According to transition-state theory on r²SCAN+rVV10, the reaction O-H* + MoCp2H2 → O-MoH(C5H5)2* + H2 (MoCp2H2 = bis(cyclopentadienyl)dihydridomolybdenum) on amorphous SiO₂ with 4.1×10¹⁴ OH/cm² (in-plane cell area 1.45 nm², pressure of the gas 10 Pa) (remark: this method missed its lab check on sticking probabilities; a higher saddle may lie on the way; one patch of a glass that a learned potential made; the adsorbed and transition states count from slightly different forms of the surface; the reference surface relaxed to a lower form; the slab has a lower form; the surface rearranged as it relaxed) has a log10 of the net rate per site in s⁻¹, ignoring competing reactions (150 °C) of -3.8, a log10 of the net rate per site in s⁻¹, ignoring competing reactions (250 °C) of -2.7, a log10 of the net rate per site in s⁻¹, ignoring competing reactions (350 °C) of -2.3 and a log10 of the net rate per site in s⁻¹, ignoring competing reactions (450 °C) of -2.0.